At the r²SCAN+rVV10 with HSE06 band edges level, the P63cm GdInO3(11-20)/P63/mmc MoTe2(0001) heterojunction (remark: 4f levels left out) shows a valence band offset of GdInO3 with respect to MoTe2 of -1.30 eV and a conduction band offset of GdInO3 with respect to MoTe2 of 1.03 eV. According to r²SCAN+rVV10 with HSE06 band edges, the Pna21 BiInO3(100)/Fd-3m Si(100) heterojunction, fit 2 has a valence band offset of BiInO3 with respect to Si of -2.37 eV and a conduction band offset of BiInO3 with respect to Si of 0.349 eV. According to r²SCAN+rVV10 with HSE06 band edges, an InOCl/WS2 van der Waals heterostructure (remark: this method failed a lab check: barrier for holes) has a valence band offset of WS2 with respect to InOCl of 2.84 eV. At the r²SCAN+rVV10 with HSE06 band edges level, the P63/mmc MoTe2(0001)/C2/c CaAl4O7(100) heterojunction shows a valence band offset of MoTe2 with respect to CaAl4O7 of 1.89 eV and a conduction band offset of MoTe2 with respect to CaAl4O7 of -2.78 eV. At the r²SCAN+rVV10 with HSE06 band edges level, P42/mnm GeO2(110) on P-4m2 InGaAs2(100) [zincblende (110)] shows a valence band offset of GeO2 with respect to InGaAs2 of -2.98 eV and a conduction band offset of GeO2 with respect to InGaAs2 of 0.213 eV. At the r²SCAN+rVV10 level, bilayer TaSe2Br2 (remark: this method failed a lab check: work of separation) shows a work of separation of 0.238 J/m². At the r²SCAN+rVV10 level, Pbam Ru5Si3(110) on top of Fm-3m Ag(110) shows a work of separation of 3.01 J/m², a shortest interatomic distance across the interface of 2.35 Å and an interfacial contact potential of 0.456 eV. According to r²SCAN+rVV10 with HSE06 band edges, P63/mmc TaS2(0001) on P42/nmc ZrO2(100) (remark: this method failed a lab check: a barrier's change between two metals on one substrate) has a Schottky barrier height for electrons of 4.35 eV and a Schottky barrier height for holes of 1.35 eV. According to r²SCAN+rVV10 with HSE06 band edges, the P42/mnm MgF2(100)/Pnma K2SO4(001) heterojunction has a valence band offset of MgF2 with respect to K2SO4 of -2.35 eV and a conduction band offset of MgF2 with respect to K2SO4 of -0.304 eV. At the r²SCAN+rVV10 level, R-3m Bi2Se3(0001) on top of P-3m1 MgI2(0001) shows a work of separation of 0.234 J/m², a shortest interatomic distance across the interface of 3.94 Å and an interface dipole barrier of 0.112 eV. According to r²SCAN+rVV10, Cmcm CrB(021) on Pbam Ca2SnO4(010), fit 4 (remark: this method failed a lab check: work of separation) has a work of separation of 3.59 J/m². According to r²SCAN+rVV10, P-3m1 MgBr2(0001) on top of Pmc21 InGaN2(010) [wurtzite (10-10)] has a work of separation of 0.327 J/m², a shortest interatomic distance across the interface of 3.43 Å and an interface dipole barrier of -0.455 eV. At the r²SCAN+rVV10 with HSE06 band edges level, Pa-3 RuS2(100) on P4/nmm SnO(001) shows a valence band offset of RuS2 with respect to SnO of -0.502 eV and a conduction band offset of RuS2 with respect to SnO of 1.01 eV. At the r²SCAN level, a-Sm0.7Zn0.3O1.35 deposited on 4H-SiC (remark: a learned potential made the glass) shows a density of the insulating layer of 6.73 g/cm^3 and an electronic contribution to the insulator's dielectric constant of 3.97. At the r²SCAN+rVV10 level, Pnma IrGe(001) on top of P4/nmm WO3(001) (remark: this method failed a lab check: work of separation) shows a work of separation of 0.814 J/m². According to r²SCAN+rVV10, I4/mmm Ca4P2O(110) on top of F-43m BeTe(110) has a work of separation of 0.703 J/m², a shortest interatomic distance across the interface of 2.03 Å and an interface dipole barrier of -2.04 eV. At the r²SCAN+rVV10 with HSE06 band edges level, WTe2 on PdS2 (remark: this method failed a lab check: barrier for holes) shows a valence band offset of PdS2 with respect to WTe2 of -1.42 eV. At the r²SCAN+rVV10 level, Cmcm YSi(010) on top of Pm-3m FeRh(110) shows a work of separation of 2.70 J/m², a shortest interatomic distance across the interface of 2.60 Å and an interfacial contact potential of -2.40 eV. According to r²SCAN+rVV10, I4/mmm Sr2TiO4(110) on top of I-42d CuInS2(101) has a work of separation of 1.15 J/m², a shortest interatomic distance across the interface of 2.10 Å and an interface dipole barrier of -1.60 eV. According to HSE06+SOC, the Al0.4375Ga0.5625N/In0.125Al0.875N heterojunction (substrate: GaN(0001)) has a conduction band offset of In0.125Al0.875N with respect to Al0.4375Ga0.5625N of 0.136 eV, a theoretical band gap of Al0.4375Ga0.5625N of 4.00 eV and a theoretical band gap of In0.125Al0.875N of 4.34 eV. According to r²SCAN, TiAl2 (I41/amd, No. 141) has a calculated density of 3.59 g/cm^3, an atomization energy per atom of 4.43 eV atom⁻¹ and a total DOS at the Fermi energy of 0.327 per eV per atom. As measured, it has a density of 3.512 g/cm³ (X-ray density). At the r²SCAN+rVV10 with HSE06 band edges level, I4/mmm Sr3Ti2O7(001) contacted by Pm-3m LuMg(100) (remark: this method failed a lab check: a barrier's change between two metals on one substrate) shows a Schottky barrier height for electrons of -0.00750 eV and a Schottky barrier height for holes of 3.46 eV. At the HSE06 with r²SCAN's spin-orbit shift level, HfSeS on SnSe2 shows a theoretical band gap of SnSe2 of 1.45 eV and a theoretical band gap of HfSeS of 1.41 eV. According to r²SCAN+rVV10, a WSTe/Mo0.5W0.5S2 van der Waals heterostructure has an Eb of 18.2 meV Å⁻², an interface spacing of 3.70 Å and an interfacial dipole step ΔV of -0.112 eV. At the r²SCAN level, Ca on amorphous HfSiO4 (remark: a learned potential made the glass; this method failed a lab check: effective work function on HfO₂) shows an effective work function (EWF) of 3.63 eV. According to r²SCAN+rVV10 with HSE06 band edges, Fm-3m Cu(100) on F-43m GaAs(100) (remark: this method failed a lab check: a barrier's change between two metals on one substrate) has a Schottky barrier height for electrons of 1.03 eV and a Schottky barrier height for holes of 0.272 eV. In experiments on Cu on GaAs, the Schottky barrier for electrons is 0.82 eV (300 K, n-type) and the Schottky barrier for holes is 0.45 eV (p-type, I-V). According to r²SCAN+rVV10, Im-3 IrAs3(100) on top of Fd-3m Si(100) has a work of separation of 2.28 J/m², a shortest interatomic distance across the interface of 2.31 Å and an interface dipole barrier of 0.671 eV. At the r²SCAN with HSE06 band edges level, the a-HfO2/IrSi3 interface (remark: a learned potential made the glass; doubtful) shows a Schottky barrier height for holes of 4.11 eV. According to r²SCAN+rVV10, Im-3m Na(100) on top of Pnma CoB(110) has a work of separation of 1.81 J/m², a shortest interatomic distance across the interface of 2.61 Å and an interfacial contact potential of -2.55 eV. At the r²SCAN+rVV10 with HSE06 band edges level, the P63/mmc WS2(0001)/P63mc BeO(10-10) heterojunction, fit 3 shows a valence band offset of WS2 with respect to BeO of 3.11 eV and a conduction band offset of WS2 with respect to BeO of -4.99 eV. At the r²SCAN+rVV10 level, R-3m PtTe(0001) on top of Fm-3m RbH(110) shows a shortest interatomic distance across the interface of 3.52 Å and an interface dipole barrier of 1.52 eV. At the r²SCAN+rVV10 level, Fm-3m Rh2P(111) on top of C2/m TaAs2(100) shows a work of separation of 2.59 J/m², a shortest interatomic distance across the interface of 2.29 Å and an interfacial contact potential of -0.265 eV.